Calculated properties

BiBa2Sb3O8 in Cm by MACE-MPA-0+D3(BJ) (machine-learned potential) → formation energy -2.01 eV/atom
Zr3SiO in Cmcm, Pb substituting for Zr (site 2 of 2), 16.7% Pb by HISS → mean density of states in a window of roughly ±0.4 eV centred on E_F 0.378 states/eV per atom
tin ditelluride in R-3m, nanosheet, 1 ML by rev-vdW-DF2 → formation energy -0.05 eV/atom
Nb2Ta3TiC3 in P3m1 by r²SCAN+rVV10 → mean density of states in a window of roughly ±0.4 eV centred on E_F 0.457 states/eV per atom
BiSO in I4/mmm by r²SCAN+D3(BJ)-ATM → computed bandgap energy 0.64 eV
Fe4ScSi2 in P42/mnm, neutral vacancy on the Sc sublattice (V_Sc), 28-atom supercell by GGA-PBEsol → mean radial displacement of the defect's first coordination shell (positive outward) -0.040 Å, maximum change in position of a host atom 0.285 Å
BiLa4As2Se in P2/m by OFR2 → mean density of states in a window of roughly ±0.4 eV centred on E_F 0.332 states/eV per atom
SnLaMg in P63/mmc, In substituting for Mg (In_Mg), 1/12 substitution by mBEEF (remark: doubtful: it includes the strain energy of another functional's geometry) → substitution energy E_sub -0.04 eV
GeO2 in Pnma, (100) surface, 9.7 Å film by HSE12 → CBM depth below vacuum 3.38 eV
Mo2TaS3Se3 in Cm, nanosheet, 2 ML by r²SCAN+D3(BJ) → computed bandgap energy 0.00 eV
AlGa3BAs5 in Cm by sX-LDA → computed E_g^dir 1.326 eV
SnCuCa in P31m by HSE → mean density of states in a window of roughly ±0.4 eV centred on E_F 0.383 states/eV per atom
Mg3Y3PtCuZn in P3 by M11-L → mean density of states in a window of roughly ±0.4 eV centred on E_F 0.752 states/eV per atom
LuYSi2 in Pm by PET-MAD-S 1.6 (machine-learned potential) → bulk modulus B_0 81 GPa
Hf2MoPt in Fm-3m, Zr substituting for Hf, 12.5% Zr by SOGGA → mean density of states in a window of roughly ±0.4 eV centred on E_F 0.440 states/eV per atom
PtSTe in C2/m, neutral Pt-on-Te antisite defect (Pt_Te), 36-atom supercell by SOGGA11 → mean density of states in a window of roughly ±0.4 eV centred on E_F 0.301 states/eV per atom
AlGd3MgS7 in P63, neutral vacancy on the S sublattice (V_S) (site 1 of 3), 24-atom supercell by GGA-PBEsol → total magnetization of the cell 42 μB, maximum site-projected spin moment 6.924 μB
wurtzite-stannite Cu2MgSiS4, Mo substituting for Si (Mo_Si), 1/4 substitution by HSE (remark: doubtful: two programs disagree under PBEsol) → maximum site-projected spin moment 1.339 μB
ordered Mg0.5Zn0.5Pt3 in Fm-3m by PET-OMat-S (machine-learned potential) → VRH shear modulus G 64.40 GPa, Young's modulus E in the Hill approximation 173.4 GPa, Γ-point frequency of the computational cell's topmost phonon branch 277.5 cm^-1, ΔH_mix relative to MgPt3 (Pm-3m) and ZnPt3 (Pm-3m) 1.608 meV per atom, Hill-averaged Poisson ratio 0.346, polycrystalline longitudinal sound velocity 4.006 km/s
FeTiTe in F-43m, neutral Te-on-Fe antisite defect (Te_Fe), 48-atom simulation cell, with respect to the elemental phases by MACE-MPA-0 (machine-learned potential) → defect formation enthalpy ΔH_f 3.69 eV
rubidium hexaiodostannate(IV) in P21/c by r²SCAN (remark: doubtful) → m_h* (harmonic average over directions) 1.731 m_e
Ni2CoFe2Mn in P4/mmm, (110) slab, 3.4 Å thin film by GGA-PBEsol → work function φ 4.70 eV
Fe3Ni7 in C2/m by EAM (force field) (remark: without LO-TO splitting) → maximum zone-center phonon frequency (no LO-TO splitting) 445 cm^-1
G-phase Al12Mn, Cr substituting for Mn (Cr_Mn), 1/4 substitution by MACE-MPA-0 (machine-learned potential) → substitution energy E_sub 0.39 eV
PdNaKSe2 in Cmc21, (110) slab, 14.3 Å thin film by PET-OMAD-S (machine-learned potential) → E_surf 0.79 J m⁻²
Pd2Ge in P31m, Ni substituting for Ge (Ni_Ge) (site 1 of 2), 1/9 substitution by OFR2 (remark: doubtful: it includes the strain energy of another functional's geometry) → substitution energy E_sub 2.49 eV
InAg4 in R-3m by r²SCAN → unit-cell edge length a 3.014 Å, lattice parameter c 35.47 Å, crystal density 9.756 g/cm³, ⟨d_NN⟩ 2.903 Å, shortest interatomic distance d_min 2.876 Å
ordered SrPbSTe0.25Se0.75 in R3m by HSE → computed bandgap energy 2.28 eV
stibnite Sb2S3 in Pnma, Cr substituting for Sb (3-fold site), 1 in 16 by r²SCAN → total magnetization of the cell 3 μB, maximum site-projected spin moment 2.862 μB
ReRb2Br6 in Fm-3m, (110) slab, 11.1 Å thin film by HSE (remark: not the ground state) → maximum site-projected spin moment 2.268 μB
CrCsTe2 in R-3m, (11-20) slab, 6.2 Å thin film by HSE → maximum site-projected spin moment 3.712 μB
BaSrLa2V2O8 in Amm2 by HSEsol (remark: doubtful: it includes the strain energy of another functional's geometry) → ΔH_mix relative to SrLaVO4 (Cmcm) and BaLaVO4 (Cmcm) 3.400 meV per atom